Compound; Symmetry; Case; Method; Remark; Result
ZnMnS2; P-4m2; temperature: 300; r2SCAN+rVV10; without scattering by spins; "κ_L along the highest-κ direction at 300 K (r2SCAN, BTE) 21.21 W m⁻¹ K⁻¹; average lattice thermal conductivity κ_L at 300 K without isotope scattering (Boltzmann transport equation, r2SCAN) 21.44 W m⁻¹ K⁻¹; lattice thermal conductivity κ_a at 300 K from r2SCAN BTE calculations 21.21 W m⁻¹ K⁻¹; κ_lat,b (300 K, BTE, r2SCAN) 21.21 W m⁻¹ K⁻¹; c-axis lattice thermal conductivity at 300 K from the Boltzmann transport equation with r2SCAN 19.11 W m⁻¹ K⁻¹"
KBeAlAsP; Imm2; temperature: 300; r2SCAN+rVV10; -; "κ_L along the highest-κ direction at 300 K (r2SCAN, BTE) 6.30 W m⁻¹ K⁻¹; average lattice thermal conductivity κ_L at 300 K without isotope scattering (Boltzmann transport equation, r2SCAN) 4.50 W m⁻¹ K⁻¹; four-phonon contribution to the total scattering rate of heat-carrying phonons at 300 K (BTE, r2SCAN) 14.3 %; MFP below which phonons contribute 50% of κ_lat at 300 K (r²SCAN, BTE) 18.0 nm; lattice thermal conductivity κ_a at 300 K from r2SCAN BTE calculations 5.48 W m⁻¹ K⁻¹; κ_lat,b (300 K, BTE, r2SCAN) 6.30 W m⁻¹ K⁻¹"